formula & method & Mo-P distance in the transition state (breaking bond) [Å] & magnitude of the transition state's imaginary frequency (rigid slab) [cm-1] & net Bader charge on the adsorbate in the transition state [e] & zero-point correction to the forward barrier [eV] \\
\hline
the reaction Mo(PF3)3* → Mo(PF3)2* + PF3* on Si-terminated Mo3Si(110) & rev-vdW-DF2 & 3.37 & 93 & -0.19 & -0.04 \\
reaction Mo(PF$_3$)* → Mo* + PF$_3$* on Si-terminated tetragonal MoSi$_2$(112) & rev-vdW-DF2 & 3.99 & 41 & 0.02 & -0.03 \\